DFT results

Rb2BaThS4 in P2/m; PET-OMat-S+D3(BJ) (machine-learned potential); lowest q = 0 optical phonon frequency ν_opt (minus sign if imaginary): 47.15 cm-1
lithium indium oxide (LiInO₂) in P3m1, No. 156; PET-OMAD-S (machine-learned potential); average volume per atom: 11.8 Å3/atom
magnesium cadmium oxide (Mg₂CdO₃) in C2/c, No. 15; HSE; calculated direct gap E_g,dir: 3.358 eV
monoclinic magnesium tungstate, +2% equibiaxial strain in (001); HSE; lowest q = 0 optical phonon frequency ν_opt (minus sign if imaginary): 88.40 cm-1
ordered SnS₀.₄Te₀.₆ in Cm, No. 8, +2% equibiaxial strain in (001); SevenNet-0 (machine-learned potential) (remark: without LO-TO splitting); highest optical phonon frequency at Γ: 175 cm-1
Mg-Ca-Pt-Al compound MgCaPt₂Al₂ in P3̄m1, No. 164; rev-vdW-DF2; DOS within ~0.2 eV of E_F: 0.401 states/eV per atom
TaMoCN in R3m, No. 160; LDA (VWN); calculated E_gap: 0.00 eV
B20 PtAl in P213; rVV10 (remark: doubtful: it includes the strain energy of another functional's geometry); formation energy from the elements: -0.97 eV atom⁻¹ [experiment: formation enthalpy -47.95 kcal/mol (298 K)]
scandium aluminum nitride (ScAl₅N₆) in P31m, No. 157; PET-OMAD-S+D3(BJ) (machine-learned potential); elastic stiffness coefficient c44: 99.04 GPa; polycrystalline Poisson's ratio ν (Hill average): 0.287; polycrystalline P-wave velocity: 9.745 km s⁻¹; aggregate shear-wave velocity V_S: 5.323 km s⁻¹; Debye temperature (elastic): 799.7 K
Sn2Pb3Si3 in Cmm2, +1% biaxial strain in the (001) plane, other dimensions held; PET-MAD-S 1.6 (machine-learned potential); E_strain: 1.995 meV atom⁻¹; average in-plane stress (σ_xx + σ_yy)/2 (tensile > 0): 1.009 GPa
Sc₆SiGe₂Se₃ in C2/m, No. 12; SG4; calculated E_gap: 0.00 eV
titanium vanadium germanide (TiVGe) in Pmmn, No. 59; r²SCAN; DOS within ~0.2 eV of E_F: 0.528 states/eV per atom
Ba3Ca4O7 in Immm; HSE (remark: doubtful: it includes the strain energy of another functional's geometry); formation energy from the elements: -2.67 eV atom⁻¹
indium monoxide (InO) in I4/mmm, No. 139; PBEsol+D3(BJ)-ATM; average volume per atom: 17.8 Å3/atom
ordered SnS₀.₈Te₀.₂ in R3̄m, No. 166; PET-OMat-S (machine-learned potential) (remark: without LO-TO splitting); highest optical phonon frequency at Γ: 216 cm-1
In₂Al₂N₃As in Cmm2, No. 35, cell parameters taken from Ga₂Al₂N₃As; r²SCAN; lowest q = 0 optical phonon frequency ν_opt (minus sign if imaginary): 88.73 cm-1
Mg-Pb compound Mg₂Pb₃ in R3̄m, No. 166, under +3.6% shear between [0001] and [112̄0]; GGA-PBEsol; E_strain: -0.193 meV atom⁻¹; shear stress component: 0.026 GPa
Ni-Ru compound NiRu₂ in P3̄m1, No. 164; r²SCAN; calculated density: 11.34 g/cm3; average nearest-neighbor distance ⟨d_NN⟩: 2.600 Å; cell length a: 2.642 Å; cell parameter along the c axis: 6.318 Å; avg. NN distance at the Ru site (12 neighbors): 2.621 Å
barium hafnium tantalum oxide (Ba₂HfTaO₆) in Fm3̄m, No. 225; r2SCAN+rVV10; average volume per atom: 14.0 Å3/atom
Zr-W compound Zr₄W in I4/m, No. 87; GGA-PBEsol; elastic stiffness coefficient c33: 196.9 GPa; elastic stiffness coefficient c44: 38.96 GPa; polycrystalline Poisson's ratio ν (Hill average): 0.327; polycrystalline P-wave velocity: 4.287 km s⁻¹; aggregate shear-wave velocity V_S: 2.174 km s⁻¹; Debye temperature (elastic): 264.3 K
rubidium cadmium yttrium bromide (RbCdYBr₆) in P312, No. 149; HSE; calculated E_gap: 4.55 eV
Fe-Al compound Fe₄Al₃ in I4/mmm, No. 139, +4.5% strain applied along the [001] axis; PBEsol+DMFT; largest lasting magnetic moment of any d shell in the paramagnetic regime: 1.512 Bohr magnetons; max. instantaneous d moment: 2.194 Bohr magnetons; effective mass enhancement: 3.601
barium calcium beryllium antimonide (BaCaBeSb₂) in Cmc2₁, No. 36, at p = 0.5 GPa; GGA-PBEsol; average volume per atom: 28.6 Å3/atom
Mg-Pt-Zn-Ga compound Mg₃Pt₂ZnGa₃ in P6̄2m, No. 189; HSEsol; DOS within ~0.2 eV of E_F: 0.233 states/eV per atom